DFT results

Compound; Space group; System; Functional; Remark; Heat of solution from its element [eV]
HfCrP; Pnma, No. 62; dilute Mn solute; r2SCAN; "it replaces Cr; with a chemical potential of 0.0 eV for the replaced atom"; -0.06
L10 CoPt; P4/mmm; dilute Mo solute; r2SCAN; "it replaces Co; with a chemical potential of -0.1 eV for the replaced atom"; -0.34
YCu6O8; Fm-3m, No. 225; dilute Cr solute; r2SCAN; "it replaces Y; with a chemical potential of -8.09 eV for the replaced atom"; -3.93
Eu2Mn5Al12; R-3m; dilute Rh solute; r2SCAN; "it replaces Mn; with a chemical potential of -0.49 eV for the replaced atom"; -2.36